Computed values

In₃CuLa₆Te₁₄ (P3), temperature: 300 by Boltzmann equation in PET-MAD, on a structure that the potential relaxed and DFT didn't => mean lattice thermal conductivity κL at 300 K (BTE, machine learning potential) 0.51 W m⁻¹ K⁻¹, largest principal value of the lattice thermal conductivity tensor at 300 K (machine learning interatomic potential, phonon BTE) 0.52 W m⁻¹ K⁻¹, lattice thermal conductivity along the least conductive direction at 300 K (BTE, machine-learned potential) 0.51 W m⁻¹ K⁻¹, MLIP-based Boltzmann-transport lattice thermal conductivity anisotropy (highest/lowest direction) at 300 K 1.02, average isotopically pure lattice thermal conductivity at 300 K (BTE, machine-learning potential) 0.51 W m⁻¹ K⁻¹, average fractional linewidth Γ/ω at T = 300 K from the phonon BTE with an ML potential 2.61 %
ordered Cd₀.₅Zn₀.₅Se (P-4m2), temperature: 300 by Boltzmann equation in PET-MAD, on a structure that the potential relaxed and DFT didn't => mean lattice thermal conductivity κL at 300 K (BTE, machine learning potential) 7.69 W m⁻¹ K⁻¹, largest principal value of the lattice thermal conductivity tensor at 300 K (machine learning interatomic potential, phonon BTE) 8.05 W m⁻¹ K⁻¹, lattice thermal conductivity along the least conductive direction at 300 K (BTE, machine-learned potential) 6.99 W m⁻¹ K⁻¹, MLIP-based Boltzmann-transport lattice thermal conductivity anisotropy (highest/lowest direction) at 300 K 1.15, average isotopically pure lattice thermal conductivity at 300 K (BTE, machine-learning potential) 7.87 W m⁻¹ K⁻¹, average fractional linewidth Γ/ω at T = 300 K from the phonon BTE with an ML potential 1.72 %
ZnGeAs₂ (P-4m2), temperature: 300 by Boltzmann equation in PET-MAD, on a structure that the potential relaxed and DFT didn't => mean lattice thermal conductivity κL at 300 K (BTE, machine learning potential) 26.87 W m⁻¹ K⁻¹, largest principal value of the lattice thermal conductivity tensor at 300 K (machine learning interatomic potential, phonon BTE) 28.26 W m⁻¹ K⁻¹, lattice thermal conductivity along the least conductive direction at 300 K (BTE, machine-learned potential) 24.08 W m⁻¹ K⁻¹, MLIP-based Boltzmann-transport lattice thermal conductivity anisotropy (highest/lowest direction) at 300 K 1.17, average isotopically pure lattice thermal conductivity at 300 K (BTE, machine-learning potential) 28.19 W m⁻¹ K⁻¹, average fractional linewidth Γ/ω at T = 300 K from the phonon BTE with an ML potential 0.62 % [lab value: ZnGeAs2 (I-42d): thermal conductivity = 10.5 W/(m K) (298 K)]
ScSbO4 (Cmmm), temperature: 300 by Boltzmann equation in PET-MAD, on a structure that the potential relaxed and DFT didn't => mean lattice thermal conductivity κL at 300 K (BTE, machine learning potential) 33.45 W m⁻¹ K⁻¹, largest principal value of the lattice thermal conductivity tensor at 300 K (machine learning interatomic potential, phonon BTE) 50.54 W m⁻¹ K⁻¹, lattice thermal conductivity along the least conductive direction at 300 K (BTE, machine-learned potential) 19.50 W m⁻¹ K⁻¹, MLIP-based Boltzmann-transport lattice thermal conductivity anisotropy (highest/lowest direction) at 300 K 2.59, average isotopically pure lattice thermal conductivity at 300 K (BTE, machine-learning potential) 33.64 W m⁻¹ K⁻¹, average fractional linewidth Γ/ω at T = 300 K from the phonon BTE with an ML potential 0.96 %
CuCdSi3Sb5 (P1), temperature: 300 by Boltzmann equation in PET-MAD, on a structure that the potential relaxed and DFT didn't => mean lattice thermal conductivity κL at 300 K (BTE, machine learning potential) 9.18 W m⁻¹ K⁻¹, largest principal value of the lattice thermal conductivity tensor at 300 K (machine learning interatomic potential, phonon BTE) 9.64 W m⁻¹ K⁻¹, lattice thermal conductivity along the least conductive direction at 300 K (BTE, machine-learned potential) 8.86 W m⁻¹ K⁻¹, MLIP-based Boltzmann-transport lattice thermal conductivity anisotropy (highest/lowest direction) at 300 K 1.09, average isotopically pure lattice thermal conductivity at 300 K (BTE, machine-learning potential) 9.32 W m⁻¹ K⁻¹, average fractional linewidth Γ/ω at T = 300 K from the phonon BTE with an ML potential 0.93 %
ZrHf₂N₄ (R-3m), temperature: 300 by Boltzmann equation in PET-MAD, on a structure that the potential relaxed and DFT didn't => mean lattice thermal conductivity κL at 300 K (BTE, machine learning potential) 5.03 W m⁻¹ K⁻¹, largest principal value of the lattice thermal conductivity tensor at 300 K (machine learning interatomic potential, phonon BTE) 5.37 W m⁻¹ K⁻¹, lattice thermal conductivity along the least conductive direction at 300 K (BTE, machine-learned potential) 4.33 W m⁻¹ K⁻¹, MLIP-based Boltzmann-transport lattice thermal conductivity anisotropy (highest/lowest direction) at 300 K 1.24, average isotopically pure lattice thermal conductivity at 300 K (BTE, machine-learning potential) 5.04 W m⁻¹ K⁻¹, average fractional linewidth Γ/ω at T = 300 K from the phonon BTE with an ML potential 4.41 %
CoFeWTiCaAs₃ (P3m1), temperature: 300 by Boltzmann equation in PET-MAD, on a structure that the potential relaxed and DFT didn't => mean lattice thermal conductivity κL at 300 K (BTE, machine learning potential) 9.18 W m⁻¹ K⁻¹, largest principal value of the lattice thermal conductivity tensor at 300 K (machine learning interatomic potential, phonon BTE) 11.78 W m⁻¹ K⁻¹, lattice thermal conductivity along the least conductive direction at 300 K (BTE, machine-learned potential) 3.99 W m⁻¹ K⁻¹, MLIP-based Boltzmann-transport lattice thermal conductivity anisotropy (highest/lowest direction) at 300 K 2.95, average isotopically pure lattice thermal conductivity at 300 K (BTE, machine-learning potential) 9.26 W m⁻¹ K⁻¹, average fractional linewidth Γ/ω at T = 300 K from the phonon BTE with an ML potential 0.66 %
ScCs₃B₂O₆ (P2₁/c), temperature: 300 by Boltzmann equation in PET-MAD, on a structure that the potential relaxed and DFT didn't => mean lattice thermal conductivity κL at 300 K (BTE, machine learning potential) 0.66 W m⁻¹ K⁻¹, largest principal value of the lattice thermal conductivity tensor at 300 K (machine learning interatomic potential, phonon BTE) 0.76 W m⁻¹ K⁻¹, lattice thermal conductivity along the least conductive direction at 300 K (BTE, machine-learned potential) 0.49 W m⁻¹ K⁻¹, MLIP-based Boltzmann-transport lattice thermal conductivity anisotropy (highest/lowest direction) at 300 K 1.53, average isotopically pure lattice thermal conductivity at 300 K (BTE, machine-learning potential) 0.66 W m⁻¹ K⁻¹, average fractional linewidth Γ/ω at T = 300 K from the phonon BTE with an ML potential 4.84 %
CaCu3Ti4O12 (Im-3), temperature: 300 by Boltzmann equation in PET-OMat, on a structure that the potential relaxed and DFT didn't (remark: without scattering by spins) => mean lattice thermal conductivity κL at 300 K (BTE, machine learning potential) 3.91 W m⁻¹ K⁻¹, largest principal value of the lattice thermal conductivity tensor at 300 K (machine learning interatomic potential, phonon BTE) 3.91 W m⁻¹ K⁻¹, lattice thermal conductivity along the least conductive direction at 300 K (BTE, machine-learned potential) 3.91 W m⁻¹ K⁻¹, MLIP-based Boltzmann-transport lattice thermal conductivity anisotropy (highest/lowest direction) at 300 K 1.00, average isotopically pure lattice thermal conductivity at 300 K (BTE, machine-learning potential) 3.93 W m⁻¹ K⁻¹, MLIP lattice thermal conductivity in the a direction at 300 K from the phonon BTE 3.91 W m⁻¹ K⁻¹
SrO (Fm-3m), temperature: 300, grain: 20 by Boltzmann equation in PET-MAD, on a structure that the potential relaxed and DFT didn't => mean lattice thermal conductivity κL at 300 K (BTE, machine learning potential) 12.93 W m⁻¹ K⁻¹, largest principal value of the lattice thermal conductivity tensor at 300 K (machine learning interatomic potential, phonon BTE) 12.93 W m⁻¹ K⁻¹, lattice thermal conductivity along the least conductive direction at 300 K (BTE, machine-learned potential) 12.93 W m⁻¹ K⁻¹, MLIP-based Boltzmann-transport lattice thermal conductivity anisotropy (highest/lowest direction) at 300 K 1.00, average isotopically pure lattice thermal conductivity at 300 K (BTE, machine-learning potential) 12.97 W m⁻¹ K⁻¹, average fractional linewidth Γ/ω at T = 300 K from the phonon BTE with an ML potential 3.02 % [lab value: thermal conductivity = 11 W/(m K) (rocksalt, 270 K)]
AlCdHgCsTe₄ (P3₁), temperature: 300 by Boltzmann equation in PET-MAD, on a structure that the potential relaxed and DFT didn't => mean lattice thermal conductivity κL at 300 K (BTE, machine learning potential) 0.32 W m⁻¹ K⁻¹, largest principal value of the lattice thermal conductivity tensor at 300 K (machine learning interatomic potential, phonon BTE) 0.33 W m⁻¹ K⁻¹, lattice thermal conductivity along the least conductive direction at 300 K (BTE, machine-learned potential) 0.32 W m⁻¹ K⁻¹, MLIP-based Boltzmann-transport lattice thermal conductivity anisotropy (highest/lowest direction) at 300 K 1.04, average isotopically pure lattice thermal conductivity at 300 K (BTE, machine-learning potential) 0.32 W m⁻¹ K⁻¹, average fractional linewidth Γ/ω at T = 300 K from the phonon BTE with an ML potential 6.30 %
Mg2Zn7V6O24 (I-4), temperature: 300 by Boltzmann equation in PET-MAD, on a structure that the potential relaxed and DFT didn't => mean lattice thermal conductivity κL at 300 K (BTE, machine learning potential) 1.56 W m⁻¹ K⁻¹, largest principal value of the lattice thermal conductivity tensor at 300 K (machine learning interatomic potential, phonon BTE) 1.77 W m⁻¹ K⁻¹, lattice thermal conductivity along the least conductive direction at 300 K (BTE, machine-learned potential) 1.16 W m⁻¹ K⁻¹, MLIP-based Boltzmann-transport lattice thermal conductivity anisotropy (highest/lowest direction) at 300 K 1.53, average isotopically pure lattice thermal conductivity at 300 K (BTE, machine-learning potential) 1.57 W m⁻¹ K⁻¹, average fractional linewidth Γ/ω at T = 300 K from the phonon BTE with an ML potential 4.62 %
ordered BeSe₀.₅S₀.₅ (R3m), temperature: 300 by Boltzmann equation in PET-MAD, on a structure that the potential relaxed and DFT didn't => mean lattice thermal conductivity κL at 300 K (BTE, machine learning potential) 74.00 W m⁻¹ K⁻¹, largest principal value of the lattice thermal conductivity tensor at 300 K (machine learning interatomic potential, phonon BTE) 83.89 W m⁻¹ K⁻¹, lattice thermal conductivity along the least conductive direction at 300 K (BTE, machine-learned potential) 54.23 W m⁻¹ K⁻¹, MLIP-based Boltzmann-transport lattice thermal conductivity anisotropy (highest/lowest direction) at 300 K 1.55, average isotopically pure lattice thermal conductivity at 300 K (BTE, machine-learning potential) 100.51 W m⁻¹ K⁻¹, average fractional linewidth Γ/ω at T = 300 K from the phonon BTE with an ML potential 0.28 %
Cs2BaSnTe4 (P21/c), temperature: 300 by Boltzmann equation in PET-MAD, on a structure that the potential relaxed and DFT didn't => mean lattice thermal conductivity κL at 300 K (BTE, machine learning potential) 0.27 W m⁻¹ K⁻¹, largest principal value of the lattice thermal conductivity tensor at 300 K (machine learning interatomic potential, phonon BTE) 0.28 W m⁻¹ K⁻¹, lattice thermal conductivity along the least conductive direction at 300 K (BTE, machine-learned potential) 0.26 W m⁻¹ K⁻¹, MLIP-based Boltzmann-transport lattice thermal conductivity anisotropy (highest/lowest direction) at 300 K 1.06, average isotopically pure lattice thermal conductivity at 300 K (BTE, machine-learning potential) 0.27 W m⁻¹ K⁻¹, average fractional linewidth Γ/ω at T = 300 K from the phonon BTE with an ML potential 4.03 %
NiMgO₂ (P4/mmm), temperature: 300 by Boltzmann equation in PET-OMat, on a structure that the potential relaxed and DFT didn't => mean lattice thermal conductivity κL at 300 K (BTE, machine learning potential) 23.41 W m⁻¹ K⁻¹, largest principal value of the lattice thermal conductivity tensor at 300 K (machine learning interatomic potential, phonon BTE) 23.90 W m⁻¹ K⁻¹, lattice thermal conductivity along the least conductive direction at 300 K (BTE, machine-learned potential) 22.43 W m⁻¹ K⁻¹, MLIP-based Boltzmann-transport lattice thermal conductivity anisotropy (highest/lowest direction) at 300 K 1.07, average isotopically pure lattice thermal conductivity at 300 K (BTE, machine-learning potential) 24.17 W m⁻¹ K⁻¹, average fractional linewidth Γ/ω at T = 300 K from the phonon BTE with an ML potential 1.50 %
ThY₂O₅ (I-4m2), temperature: 300 by Boltzmann equation in PET-MAD, on a structure that the potential relaxed and DFT didn't => mean lattice thermal conductivity κL at 300 K (BTE, machine learning potential) 3.70 W m⁻¹ K⁻¹, largest principal value of the lattice thermal conductivity tensor at 300 K (machine learning interatomic potential, phonon BTE) 4.52 W m⁻¹ K⁻¹, lattice thermal conductivity along the least conductive direction at 300 K (BTE, machine-learned potential) 2.05 W m⁻¹ K⁻¹, MLIP-based Boltzmann-transport lattice thermal conductivity anisotropy (highest/lowest direction) at 300 K 2.20, average isotopically pure lattice thermal conductivity at 300 K (BTE, machine-learning potential) 3.70 W m⁻¹ K⁻¹, average fractional linewidth Γ/ω at T = 300 K from the phonon BTE with an ML potential 4.63 %
KNi2O4 (P21/m), temperature: 300 by Boltzmann equation in PET-OMat, on a structure that the potential relaxed and DFT didn't => mean lattice thermal conductivity κL at 300 K (BTE, machine learning potential) 6.95 W m⁻¹ K⁻¹, largest principal value of the lattice thermal conductivity tensor at 300 K (machine learning interatomic potential, phonon BTE) 10.89 W m⁻¹ K⁻¹, lattice thermal conductivity along the least conductive direction at 300 K (BTE, machine-learned potential) 2.05 W m⁻¹ K⁻¹, MLIP-based Boltzmann-transport lattice thermal conductivity anisotropy (highest/lowest direction) at 300 K 5.30, average isotopically pure lattice thermal conductivity at 300 K (BTE, machine-learning potential) 7.12 W m⁻¹ K⁻¹, average fractional linewidth Γ/ω at T = 300 K from the phonon BTE with an ML potential 2.09 %
Cu₃NaGe₂O₆ (C2/m), temperature: 300 by Boltzmann equation in PET-MAD, on a structure that the potential relaxed and DFT didn't => mean lattice thermal conductivity κL at 300 K (BTE, machine learning potential) 16.42 W m⁻¹ K⁻¹, largest principal value of the lattice thermal conductivity tensor at 300 K (machine learning interatomic potential, phonon BTE) 25.26 W m⁻¹ K⁻¹, lattice thermal conductivity along the least conductive direction at 300 K (BTE, machine-learned potential) 11.15 W m⁻¹ K⁻¹, MLIP-based Boltzmann-transport lattice thermal conductivity anisotropy (highest/lowest direction) at 300 K 2.27, average isotopically pure lattice thermal conductivity at 300 K (BTE, machine-learning potential) 16.82 W m⁻¹ K⁻¹, average fractional linewidth Γ/ω at T = 300 K from the phonon BTE with an ML potential 2.00 %
Al₃CuSiAs₄Se (P1), temperature: 300 by Boltzmann equation in PET-MAD, on a structure that the potential relaxed and DFT didn't => mean lattice thermal conductivity κL at 300 K (BTE, machine learning potential) 12.17 W m⁻¹ K⁻¹, largest principal value of the lattice thermal conductivity tensor at 300 K (machine learning interatomic potential, phonon BTE) 12.90 W m⁻¹ K⁻¹, lattice thermal conductivity along the least conductive direction at 300 K (BTE, machine-learned potential) 11.66 W m⁻¹ K⁻¹, MLIP-based Boltzmann-transport lattice thermal conductivity anisotropy (highest/lowest direction) at 300 K 1.11, average isotopically pure lattice thermal conductivity at 300 K (BTE, machine-learning potential) 12.28 W m⁻¹ K⁻¹, average fractional linewidth Γ/ω at T = 300 K from the phonon BTE with an ML potential 0.87 %
Ge₂Ta₂O₉ (R-3c), temperature: 300, grain: 20 by Boltzmann equation in PET-MAD, on a structure that the potential relaxed and DFT didn't => mean lattice thermal conductivity κL at 300 K (BTE, machine learning potential) 7.42 W m⁻¹ K⁻¹, largest principal value of the lattice thermal conductivity tensor at 300 K (machine learning interatomic potential, phonon BTE) 8.78 W m⁻¹ K⁻¹, lattice thermal conductivity along the least conductive direction at 300 K (BTE, machine-learned potential) 6.74 W m⁻¹ K⁻¹, MLIP-based Boltzmann-transport lattice thermal conductivity anisotropy (highest/lowest direction) at 300 K 1.30, average isotopically pure lattice thermal conductivity at 300 K (BTE, machine-learning potential) 7.46 W m⁻¹ K⁻¹, average fractional linewidth Γ/ω at T = 300 K from the phonon BTE with an ML potential 1.70 %
Sc₂LaBaTlSe₂S₄ (Cc), temperature: 300 by Boltzmann equation in PET-MAD, on a structure that the potential relaxed and DFT didn't => mean lattice thermal conductivity κL at 300 K (BTE, machine learning potential) 0.53 W m⁻¹ K⁻¹, largest principal value of the lattice thermal conductivity tensor at 300 K (machine learning interatomic potential, phonon BTE) 0.74 W m⁻¹ K⁻¹, MLIP-based Boltzmann-transport lattice thermal conductivity anisotropy (highest/lowest direction) at 300 K 1.97, average isotopically pure lattice thermal conductivity at 300 K (BTE, machine-learning potential) 0.53 W m⁻¹ K⁻¹, average fractional linewidth Γ/ω at T = 300 K from the phonon BTE with an ML potential 5.91 %, ratio of coherences' conductivity κC to total lattice thermal conductivity at 300 K (Boltzmann equation, machine-learned force field) 45.37 %
Ni2PO4F (Cc), temperature: 300 by Boltzmann equation in PET-OMat, on a structure that the potential relaxed and DFT didn't => mean lattice thermal conductivity κL at 300 K (BTE, machine learning potential) 3.23 W m⁻¹ K⁻¹, average isotopically pure lattice thermal conductivity at 300 K (BTE, machine-learning potential) 3.24 W m⁻¹ K⁻¹, average fractional linewidth Γ/ω at T = 300 K from the phonon BTE with an ML potential 2.30 %, ratio of coherences' conductivity κC to total lattice thermal conductivity at 300 K (Boltzmann equation, machine-learned force field) 16.71 %, four-phonon scattering fraction for heat-carrying phonons at 300 K (BTE, MLIP) 6.8 %, phonon mean free path at 50% cumulative lattice thermal conductivity at 300 K (BTE, machine-learning potential) 24.9 nm
Cs2LiBi (P63/mmc), temperature: 300 by Boltzmann equation in PET-MAD, on a structure that the potential relaxed and DFT didn't => mean lattice thermal conductivity κL at 300 K (BTE, machine learning potential) 0.60 W m⁻¹ K⁻¹, largest principal value of the lattice thermal conductivity tensor at 300 K (machine learning interatomic potential, phonon BTE) 0.66 W m⁻¹ K⁻¹, lattice thermal conductivity along the least conductive direction at 300 K (BTE, machine-learned potential) 0.57 W m⁻¹ K⁻¹, MLIP-based Boltzmann-transport lattice thermal conductivity anisotropy (highest/lowest direction) at 300 K 1.16, average isotopically pure lattice thermal conductivity at 300 K (BTE, machine-learning potential) 0.60 W m⁻¹ K⁻¹, average fractional linewidth Γ/ω at T = 300 K from the phonon BTE with an ML potential 6.67 %
Ir₂Te₃ (R-3c), temperature: 300 by Boltzmann equation in PET-MAD, on a structure that the potential relaxed and DFT didn't => mean lattice thermal conductivity κL at 300 K (BTE, machine learning potential) 11.37 W m⁻¹ K⁻¹, largest principal value of the lattice thermal conductivity tensor at 300 K (machine learning interatomic potential, phonon BTE) 12.07 W m⁻¹ K⁻¹, lattice thermal conductivity along the least conductive direction at 300 K (BTE, machine-learned potential) 11.01 W m⁻¹ K⁻¹, MLIP-based Boltzmann-transport lattice thermal conductivity anisotropy (highest/lowest direction) at 300 K 1.10, average isotopically pure lattice thermal conductivity at 300 K (BTE, machine-learning potential) 11.65 W m⁻¹ K⁻¹, average fractional linewidth Γ/ω at T = 300 K from the phonon BTE with an ML potential 0.34 %